## ZrO2 in P42/nmc, S substituting for O
DD-RSH-CAM results
remark: a further charge may be stable
highest stable charge: 6 e
lowest stable charge: 0.00 e

## vapor-phase SiF2(NCO) splitting into neutral SiF2 and NCO fragments
CCSD(T)//ωB97X-D3(BJ) results
remark: not checked against measurements
bond dissociation energy at 0 K: 2.96 eV